Calculated properties

Ba4Co4Si3Ge [I4mm] / SevenNet-l3i5 (machine-learned potential) (remark: doubtful: it relaxed to a cell whose proportions differ from the given one's by over 8%) / Debye temperature (elastic): 198.4 K
monoclinic Ag3Au3HgMg2 [Cm, No. 8] / MACE-MPA-0 (machine-learned potential) / Debye temperature (elastic): 175.7 K
rhombohedral BaCaCuPt3 [R3m, No. 160] / SevenNet-0 (machine-learned potential) / Debye temperature (elastic): 199.6 K
Hg4S3Te [Pmn21] / Stillinger-Weber (force field) / Debye temperature (elastic): 182.2 K
cubic Al4N3P [Pm-3m, No. 221] / PET-OMAD-S (machine-learned potential) / Debye temperature (elastic): 930.6 K
triclinic ordered Al0.5Ga0.5PTe2Se2 [P1, No. 1] / HSE / Debye temperature (elastic): 169.1 K
monoclinic PdV5 [C2/m, No. 12] / GGA-PBEsol / Debye temperature (elastic): 436.2 K
cubic BaCoO6SrU [F-43m, No. 216] / GGA-PBEsol / Debye temperature (elastic): 358.5 K
Tl4InI5 [Immm] / GGA-PBEsol / Debye temperature (elastic): 103.6 K
orthorhombic S4SbSc8Ta [Amm2, No. 38] / r²SCAN / Debye temperature (elastic): 340.2 K
Fe3Co8Pd2 [C2/m] / SevenNet-0 (machine-learned potential) / Debye temperature (elastic): 359.2 K
tetragonal Br4LiMnNa [I-4, No. 82] / GGA-PBEsol / Debye temperature (elastic): 85.19 K
monoclinic ordered Y2Se1.5S0.5Te [C2, No. 5] / HSE / Debye temperature (elastic): 234.2 K
Ca3SO5 [Imm2] / GGA-PBEsol / Debye temperature (elastic): 466.2 K
hexagonal SeTeTlY [P-6m2, No. 187] / GGA-PBEsol / Debye temperature (elastic): 190.8 K
orthorhombic AlKSeTe [I212121, No. 24] / r²SCAN / Debye temperature (elastic): 174.9 K
monoclinic B3CaCo4GaSr [C2, No. 5] / MACE-MPA-0 (machine-learned potential) / Debye temperature (elastic): 376.9 K
monoclinic scandium digermanide [P21/m, No. 11] / GGA-PBEsol / Debye temperature (elastic): 420.5 K
Na3Ag2AuC6 [C2/m] / HSE / Debye temperature (elastic): 278.0 K
Al7RhNi6Ag2 [I-42m] / MACE-MPA-0 (machine-learned potential) / Debye temperature (elastic): 365.2 K
orthorhombic CLaSc [Pmmn, No. 59] / GGA-PBEsol / Debye temperature (elastic): 246.0 K
monoclinic Ge3Ir4Pb [Pm, No. 6] / PET-OMAD-S (machine-learned potential) / Debye temperature (elastic): 235.0 K
monoclinic potassium germyl [P21/m, No. 11] / r²SCAN / Debye temperature (elastic): 242.4 K
In4SeS [C2/m] / PET-OMAD-S (machine-learned potential) / Debye temperature (elastic): 192.2 K